Computed values

At the HSE06 level, monoclinic NaMnO₂ (sodium manganese oxide) (P2/c) (under uniaxial strain of +0.75% in the [001] direction) shows a theoretical band gap of 3.48 eV.
At the revTPSS level, orthorhombic BaPbSn₂O₆ (barium lead tin oxide) (Amm2) shows a volume of 14.2 Å³ per atom.
At the GGA-PBEsol level, In5GaN5As (P3m1) shows a volume of 16.5 Å³ per atom.
According to PET-MAD-S 1.6 (machine-learned potential), monoclinic Ti₅Au intermetallic (C2/m) (remark: doubtful: it relaxed to a cell whose proportions differ from the given one's by over 8%) has a lowest optical phonon at the zone centre (negative if imaginary) of 104.4 cm⁻¹.
According to GGA-PBEsol, cubic Co₄CuSe₈ (cobalt copper selenide) (F-43m) (+1% equibiaxial strain in (111), other strain components zero) has a theoretical band gap of 0.00 eV.
At the MGGAC level, KBrF2 (R-3m) shows an electron effective mass of 1.06 electron masses.
At the SCAN level, tetragonal Ta₂Cr intermetallic (I4/mmm) shows a density of states within about 0.2 eV of the Fermi level of 1.088 states/eV per atom and a mean Fermi velocity of 3.852 10⁵ m/s.
According to r²SCAN, trigonal Cd₆Cs₃Rb₃AsP₅ (P31m) (-2.25% strain along the [1-100] axis, no transverse cell relaxation) has an energy relative to the unstrained cell of 4.871 meV/atom and a uniaxial stress, positive in tension of -2.049 GPa.
At the HSE06 level, tetragonal ordered Mg₀.₅Cd₀.₅S (P-4m2) shows an elastic constant C33 of 71.87 GPa, an elastic constant C44 of 29.17 GPa, a Poisson's ratio (Hill average) of 0.350, a longitudinal speed of sound in a polycrystal of 4.969 km/s, a transverse speed of sound in a polycrystal of 2.389 km/s and an elastic Debye temperature of 277.0 K.
According to rev-vdW-DF2, 6R-TaS₂ (R3m) (+1.2% [11-20]/[0001] shear strain) has a theoretical band gap of 0.00 eV.
At the PBEsol+SOC level, tetragonal CrPt₅ intermetallic (P4/mmm) shows a magnetic moment of 0.07 μB per atom.
According to HLE17, orthorhombic CSe (Pnma) (at 0.5 gigapascals) has a theoretical band gap of 3.24 eV.
According to GFN1-xTB (tight binding), trigonal GeSi₅ (P-3m1) (under uniaxial strain of -1% in the [0001] direction) (remark: without LO-TO splitting) has a highest zone-center phonon of 447 cm⁻¹.
At the r²SCAN+D3(BJ) level, hexagonal Kr (P6₃/mmc) (at 8 gigapascals) shows a hole mass (harmonic mean over directions) of 1.077 m_e.
At the GGA-PBEsol level, LaErLi2Si2 (P-3m1) (on the lattice of LaErCu2Si2) shows a density of states within about 0.2 eV of the Fermi level of 1.441 states/eV per atom, a spin polarisation near the Fermi level of -81.77 % and a largest spin moment on one atom of 2.656 μB.
According to r²SCAN, orthorhombic W₁₁Ru intermetallic (Immm) has a density of states within about 0.4 eV of the Fermi level of 0.627 states/eV per atom.
At the GGA-PBEsol level, Mg2Mn4Se4TeS (Cm) shows a formation energy of -0.50 eV per atom.
According to LDA, monoclinic NbAs₂ (niobium arsenide) (C2/m) (initial structure: C2) has an energy relative to the C2/m structure of 0.00 meV/atom.
According to WC, FeB4 (Pnnm) (+3% uniaxial strain along [010]) has a density of states within about 0.2 eV of the Fermi level of 0.340 states/eV per atom.
At the r²SCAN level, WNi8 (I4/mmm) (-2.4% uniaxial strain along [100]) shows a density of states within about 0.2 eV of the Fermi level of 1.173 states/eV per atom, an energy relative to the unstrained cell of 5.894 meV/atom and a uniaxial stress, positive in tension of -7.653 GPa.
According to LDA, SrAg6Si2 (P4/mmm) has a density of states within about 0.2 eV of the Fermi level of 0.290 states/eV per atom.
At the TASK level, hexagonal ZnTe (P6₃mc) (ε_biax = +3% in the (11-20) plane) shows an electron effective mass of 0.14 electron masses. In experiments on unstrained ZnTe (phase not stated), the electron mass is 0.122 m_e (3.5 K, cyclotron resonance).
At the HSE06 level, infinite-layer NiLaO₂ (under uniaxial strain of +1.6% in the [001] direction) shows a magnetic moment of 0.24 μB per atom.
According to HSE06, tetragonal ordered Ba₀.₈Ca₀.₂O (I4/m) (remark: doubtful) has an electron effective mass of 0.54 electron masses.